First-principles data

Formula, Space group, System, Theory, Result
Bi3Sb, Pm, -, DFT-PBEsol, B_0 40 GPa
CrS2, Fd-3m, started as R-3m, rev-vdW-DF2, density 3.726 g/cc; average nearest-neighbor distance 2.339 Å; a 9.390 Å; smallest separation between any chromium atom and another atom 2.339 Å